Simulation summary

HSE06@PBE gives calcium fluoride (space group No. 225) (+2% (111) biaxial strain) a theoretical E_gap of 9.36 eV. As measured, unstrained CaF2 (Fm-3m) has a band gap of 12.2 eV.
HSE06@PBE gives NaMgAs (space group P4/nmm) a theoretical E_gap of 1.76 eV.